First-principles data

| Compound | Space group | Case | Functional | E$_{vac}$ − E$_{VBM}$ [eV] |
|---|---|---|---|---|
| ZnHgSeTe | #160 | (11$\bar{2}$0)-oriented surface, t$_{film}$ = 6.4 Å | r²SCAN | 5.49 |
| ZrSiO$_{4}$ | - | (001) surface slab, around 8 angstroms thick, outermost oxygen swapped out for selenium | GGA-PBEsol | 4.77 |